Calculated properties

crystal, functional, calculated smallest valence-to-conduction band separation at the same k-point [eV], mass density [g/cc], formation energy with respect to competing phases [meV atom⁻¹]
matlockite-type strontium bromide fluoride, PBE0, 7.11, 4.66, -33